At the PET-OMat-S (machine-learned potential) level, tetragonal MgAu$_2$Bi (P4/mmm) shows a VRH shear modulus G of 15.40 GPa, a VRH Young's modulus of 43.42 GPa, a stiffness matrix element C11 of 83.78 GPa, a stiffness matrix element C12 of 77.66 GPa, a stiffness matrix element C13 of 72.31 GPa and a stiffness matrix element C33 of 113.0 GPa. At the MACE-MPA-0 (machine-learned potential) level, orthorhombic La$_6$Ag$_3$Au (Amm2) shows a VRH shear modulus G of 16.84 GPa, a VRH Young's modulus of 44.14 GPa, a highest zone-center phonon frequency of the computed cell of 96.26 cm^-1, an E$_{mix}$ (ref. La$_3$Au$_2$ and La$_3$Ag$_2$, both I4/mmm) of 0.703 meV/atom, a Poisson's ratio (Hill) of 0.311 and a polycrystalline longitudinal elastic wave velocity v$_l$ of 2.834 km s⁻¹. At the PET-OMat-S (machine-learned potential) level, monoclinic Ta$_2$TiVFe$_2$ (C2/m) shows a VRH shear modulus G of 71.14 GPa, a VRH Young's modulus of 189.5 GPa, an E$_{mix}$ (ref. TaVFe and TaTiFe, both Imma) of 8.266 meV/atom, a Poisson's ratio (Hill) of 0.332, a polycrystalline longitudinal elastic wave velocity v$_l$ of 5.067 km s⁻¹ and a polycrystalline shear wave velocity of 2.543 km s⁻¹. At the PBEsol level, α-PbO2 (Pbcn) shows a VRH shear modulus G of 41.50 GPa, a VRH Young's modulus of 110.7 GPa, a Poisson's ratio (Hill) of 0.333, a polycrystalline longitudinal elastic wave velocity v$_l$ of 4.149 km s⁻¹, a polycrystalline shear wave velocity of 2.075 km s⁻¹ and a Debye characteristic temperature from elastic data of 289.4 K.